Calculated properties

Calculations on a Ba atom occupying a Sr lattice site (BaSr) (next to 12 Al, 3 Ca and 1 Sr) in Sr3CaAl8 (R3m) (sublattice concentration 1/12) with HISS yield a density of electronic states g(E) within roughly 0.4 eV on either side of the Fermi level of 0.448 states/eV per atom.
With HSE12, we obtain for SrCa6Mg2 (P4/mmm) a density of electronic states g(E) within roughly 0.4 eV on either side of the Fermi level of 0.798 states/eV per atom.
With BEEF-vdW, we obtain for Pd8As2P (P-1) a density of electronic states g(E) within roughly 0.4 eV on either side of the Fermi level of 0.359 states/eV per atom.
Calculations on a neutral Pt-on-Sc antisite (PtSc) in ScPt4Al3 (R-3m) (32 atoms/cell) with r2SCAN yield a density of electronic states g(E) within roughly 0.4 eV on either side of the Fermi level of 0.295 states/eV per atom.
Calculations on a neutral Ag-on-Te antisite (next to 1 Ag and 3 Pt) in Pt3Ag3Te8 (R-3m) (28-atom cell) with PBEsol yield a density of electronic states g(E) within roughly 0.4 eV on either side of the Fermi level of 0.545 states/eV per atom.
Calculations on Ba5Al6 (P-6m2) with r2SCAN yield a density of electronic states g(E) within roughly 0.4 eV on either side of the Fermi level of 0.639 states/eV per atom.
Calculations on CrAl (P4/nmm) with LAK yield a density of electronic states g(E) within roughly 0.4 eV on either side of the Fermi level of 0.456 states/eV per atom.
With PBEsol, we obtain for a neutral Sc interstitial in Sc3Pd2NiSn3 (P-62m) (27-atom cell) a density of electronic states g(E) within roughly 0.4 eV on either side of the Fermi level of 0.488 states/eV per atom.
With BLYP, we obtain for an Au atom occupying an In lattice site (AuIn) in NaCl-type InP (sublattice concentration 1/27) (remark: doubtful) a density of electronic states g(E) within roughly 0.4 eV on either side of the Fermi level of 0.452 states/eV per atom.
With r2SCAN, we obtain for Hf substituting for Ti in Ti6N (C2/m) (1 in 24) a density of electronic states g(E) within roughly 0.4 eV on either side of the Fermi level of 0.828 states/eV per atom.
Calculations on a neutral Pd vacancy (site 3 of 3) in RhPd3Ge4 (Pm) (32-atom cell) with PBEsol yield a density of electronic states g(E) within roughly 0.4 eV on either side of the Fermi level of 0.289 states/eV per atom.
With r2SCAN+SOC, we obtain for an O atom occupying a C lattice site (OC) (site 1 of 2) in Nb4AlC3 MAX phase (16.7% O-doped) a density of electronic states g(E) within roughly 0.4 eV on either side of the Fermi level of 0.377 states/eV per atom.
With HSE06, we obtain for a neutral vacant Ba site (VBa) (6-fold site) in Ba4MgAg2 (P63/mmc) (42 atoms/cell) a density of electronic states g(E) within roughly 0.4 eV on either side of the Fermi level of 0.861 states/eV per atom.
Calculations on Pb substituting for Si in YCuSi (P4/nmm) (1 in 8) with MS1 yield a density of electronic states g(E) within roughly 0.4 eV on either side of the Fermi level of 0.340 states/eV per atom.
Calculations on Ag5Cu4 (P31m) with r2SCAN yield a density of electronic states g(E) within roughly 0.4 eV on either side of the Fermi level of 0.247 states/eV per atom.
With r2SCAN, we obtain for a neutral Fe-on-Mn antisite (FeMn) in Ti3MnFe2 (P4/mmm) (24 atoms/cell) a density of electronic states g(E) within roughly 0.4 eV on either side of the Fermi level of 0.409 states/eV per atom, a spin polarisation in the vicinity of the Fermi level of -44.38 %, a cell spin magnetic moment of 1.648 Bohr magnetons and a largest local magnetic moment (spin contribution) of 1.555 Bohr magnetons.
Calculations on a Fe atom occupying a Zr lattice site (FeZr) (8-fold site) in Mn5Si3-type Zr5Si3 (sublattice concentration 1/20) with HSE06 yield a density of electronic states g(E) within roughly 0.4 eV on either side of the Fermi level of 0.363 states/eV per atom, a spin polarisation in the vicinity of the Fermi level of -2.55 %, a cell spin magnetic moment of 4.129 Bohr magnetons and a largest local magnetic moment (spin contribution) of 3.269 Bohr magnetons.
Calculations on a W atom occupying a Ta lattice site (WTa) in TaNbSi3C5 (P3m1) (sublattice concentration 1/4) with OFR2 yield a density of electronic states g(E) within roughly 0.4 eV on either side of the Fermi level of 0.341 states/eV per atom.
With vdW-DF, we obtain for Bi substituting for Sn in La6Sn2NO (Fm-3m) (1 in 8) a density of electronic states g(E) within roughly 0.4 eV on either side of the Fermi level of 0.837 states/eV per atom.
With r2SCAN+D3(BJ), we obtain for Pd9In2Sb (P4/mmm) a density of electronic states g(E) within roughly 0.4 eV on either side of the Fermi level of 0.557 states/eV per atom.
Calculations on a Cu atom occupying a Co lattice site (CuCo) in L21 MnCo2Ge (sublattice concentration 1/16) with r2SCAN yield a density of electronic states g(E) within roughly 0.4 eV on either side of the Fermi level of 0.311 states/eV per atom, a spin polarisation in the vicinity of the Fermi level of 61.44 %, a cell spin magnetic moment of 42.03 Bohr magnetons and a largest local magnetic moment (spin contribution) of 3.363 Bohr magnetons.
Calculations on Ta5V2C7 (R-3m) with HSEsol yield a density of electronic states g(E) within roughly 0.4 eV on either side of the Fermi level of 0.284 states/eV per atom.
With PBEsol, we obtain for Na substituting for Sr in SrCa7 (Fm-3m) (1 in 4) a density of electronic states g(E) within roughly 0.4 eV on either side of the Fermi level of 1.203 states/eV per atom.
With PBEsol, we obtain for a Ga atom occupying a Si lattice site (GaSi) in Zr3Pd4Ge2Si2 (C2/m) (sublattice concentration 1/6) a density of electronic states g(E) within roughly 0.4 eV on either side of the Fermi level of 0.390 states/eV per atom.